Simulation summary

HSE06 predicts that an As-on-N substitution in rhombohedral Lu<sub>2</sub>C<sub>3</sub>N<sub>6</sub> (#155) (substituted fraction x = 1/18) has a ΔE<sub>sub</sub> of 2.58 eV.